We ran r²SCAN+rVV10 on the Si₃N₄(101̄0) (P6₃/m)/GeO₂(100) (P4₂/mnm) interface, coincidence cell 2 and found that its work of separation (WoS) is 1.12 J/m², its shortest nearest-neighbor distance across the interface is 1.75 Å and its interface dipole barrier is 2.17 eV.